We ran DFT-r2SCAN on Sc5Zr5Sn6 (space group #38) and found that its mean Bader charge (Sc) is 1.37 e, its mean Bader charge (Zr) is 1.00 e and its mean Bader charge (Sn) is -1.98 e.

We ran DFT-r2SCAN on BaBiO3 (barium bismuthate) (space group #74) and found that its mean Bader charge (Ba) is 1.60 e, its mean Bader charge (Bi) is 2.21 e and its mean Bader charge (O) is -1.27 e.

We ran DFT-r2SCAN on Ca2Au4Zn3In (space group #115) and found that its mean Bader charge (Ca) is 1.48 e, its mean Bader charge (Au) is -1.02 e, its mean Bader charge (Zn) is 0.24 e and its mean Bader charge (In) is 0.41 e.

When K2BeTe2 (space group Ibam) is calculated with r2SCAN+rVV10, the mean Bader charge (K) is 0.79 e, the mean Bader charge (Be) is 1.53 e and the mean Bader charge (Te) is -1.55 e.

We ran r2SCAN+rVV10 on cubic cesium tin bromide and found that its mean Bader charge (Cs) is 0.89 e, its mean Bader charge (Sn) is 1.18 e and its mean Bader charge (Br) is -0.69 e.

When RaLa2H8 (space group #71) is calculated with DFT-r2SCAN, the mean Bader charge (Ra) is 1.43 e, the mean Bader charge (La) is 1.88 e and the mean Bader charge (H) is -0.65 e.

When K3Ca2NpSe6 (space group C2/m) is calculated with r2SCAN+rVV10, the mean Bader charge (K) is 0.80 e, the mean Bader charge (Ca) is 1.50 e, the mean Bader charge (Np) is 1.92 e and the mean Bader charge (Se) is -1.22 e.

We ran r2SCAN+U on Mg14ZnCrO16 (space group Pmmm) and found that its mean Bader charge (Mg) is 1.74 e, its mean Bader charge (Zn) is 1.30 e, its mean Bader charge (Cr) is 1.42 e and its mean Bader charge (O) is -1.70 e.